First-principles data

Compound; Space group; Method; Remark; E_f [eV per atom]; observed
PbHgCu2Se2Te2; No. 42; PET-OMAD-S (machine-learned potential); -; -0.10; -
AlRhMo; No. 107; PET-OMat-S (machine-learned potential); -; -0.48; -
AlMn2Si2; No. 164; r2SCAN+rVV10; not the ground state; -0.17; -
AuBa2P; No. 166; vdW-DF3-opt1; doubtful: it includes the strain energy of another functional's geometry; -0.91; -
AlLu3N; No. 221; PET-OMAD-S (machine-learned potential); -; -0.94; -
monoclinic NiP2; C2/c; LDA; doubtful: it includes the strain energy of another functional's geometry; -0.44; formation enthalpy -40 kcal/mol (298 K)
Zr2MoB6; P6/mmm; LDA; doubtful: it includes the strain energy of another functional's geometry; -0.82; -
Al2Ba2O5; No. 12; LDA; doubtful: it includes the strain energy of another functional's geometry; -3.25; -
Ti2ZrSSe5; No. 8; r2SCAN+rVV10; -; -1.43; -
TiW2S5Te; No. 8; LDA; doubtful: it includes the strain energy of another functional's geometry; -0.94; -
Pb2CdS3; P-3m1; LDA; -; -0.60; -
CsLiTeCl6; P312; LAK; doubtful: it includes the strain energy of another functional's geometry; -1.44; -